r2SCAN on r2SCAN+rVV10 geometries run on bare Si(100) slab with p(2×2) dimer buckling, Si atom (bonded to 3 C and N) of intact adsorbed SiMe3(NMe2), adsorbed at a surface density of 0.85 × 10¹⁴ per cm² finished: ground-state q_Bader(Si) = 2.82 e, q_Bader(Si) with the core hole (hole charge included) = 1.95 e, adsorbate's uptake of Bader electrons in response to core ionisation (overstates the charge transfer) = 0.17
r2SCAN run on alpha-aluminium oxide, Si substituting for Al paired with Si substituting for Al, charge -2, atom: Si with 3 O at 1.89 Å, 1 Si at 2.17 Å and 1 Al at 2.45 Å, part of the defect (remark: leaves out electrons in basins with no nucleus) finished: Si Bader charge q (ground state) = 1.51 e
r2SCAN run on an extra Si atom in amorphous TaC, relaxed from the largest voids, mean over sites (remark: a learned potential made the glass) finished: QTAIM charge of Si at the saddle point of the hop with the smallest migration barrier = 0.98 e, atoms-in-molecules (AIM) volume of Si at the saddle of the easiest diffusion jump = 12.1 Å³, magnetic moment of Si at the saddle point of the jump with the lowest migration barrier = 0.0 μ_B, nearest-neighbor distance of Si at the saddle point of the lowest-barrier hop = 1.92 Å
r2SCAN run on β-trisilicon tetranitride [P63/m], Hf substituting for Si paired with a N-site vacancy, charge +1, on the N site with 3 Si at 1.73 Å, atom: Si with 3 N at 1.71 to 1.78 Å, 1.8 Å from the defect (remark: the vacancy's electrons may be shared out unevenly) finished: Si Bader charge q (ground state) = 2.30 e, change in Si Bader charge relative to the perfect crystal = -0.78 e